r²SCAN+rVV10 predicts that the (11-1) surface of K2Si2S5 (space group C2/c) has a surface formation energy of 0.31 J/m².